NiGa2S4 (C2) by r2SCAN → electron effective mass at 2° from the normal to the bc plane 1.9 m₀, m_e* at 2° from c 2.6 m₀, m_e* along b 6.8 m₀
Cs6I5 (C2/m) by r2SCAN+rVV10 → electron mass 8° off the a-axis 1.2 m₀, electron effective mass at 8° from c* 2.3 m₀, m_e* along b 2.8 m₀
Cu3 O4 Ti1 (C2/m) by r2SCAN+U → m_e* along b 5.0 m₀, m_e* at 5° from c 7.2 m₀, electron effective mass at 5° from the normal to the bc plane 28 m₀
CsNaBiF6 (P-31c) by r2SCAN → in-plane (ab) electron effective mass 13 m₀
Br10 La6 Rh1 (P-1) by r2SCAN+rVV10 → m_e* at 20° from [01−1] 6.0 m₀, electron effective mass at 14° from the normal to the bc plane 11 m₀, m_e* at 15° from [011] 20 m₀
RbY6C2Br12 (P-1) by r2SCAN+rVV10 → electron mass 9° off the a-axis 1.1 m₀, effective electron mass at 18° to the b* axis 6.1 m₀
Cl8 Pb2 U1 (C2/m) by r2SCAN+rVV10 → electron effective mass at 8° from the normal to the bc plane 8.8 m₀, m_e* along b 15 m₀, m_e* at 8° from c 32 m₀
O6 Rb5 U1 (C2/m) by r2SCAN → electron mass 2° off the a-axis 9.9 m₀